First-principles data

Sc4PtCu2Ga [R-3m]; TM; density of states within about 0.2 eV of the Fermi level 0.714 states/eV per atom
V2CrFe [Fm-3m], +1.5% shear deformation between [110] and [001]; HSE; density of states within about 0.2 eV of the Fermi level 0.218 states/eV per atom; mean Fermi velocity 4.303 10⁵ m/s; energy relative to the unstrained cell 0.921 meV/atom; shear stress 1.712 GPa
La2Pt5Si2 [P4/mmm], lattice parameters set to Y2Pt5Si2 values; r²SCAN (remark: doubtful); density of states within about 0.2 eV of the Fermi level 0.454 states/eV per atom
Ti2Pd3NiGe3 [Amm2], -1.5% biaxial strain parallel to (001); GGA-PBEsol; density of states within about 0.2 eV of the Fermi level 0.934 states/eV per atom; energy relative to the unstrained cell 5.614 meV/atom; mean in-plane stress, positive in tension -3.784 GPa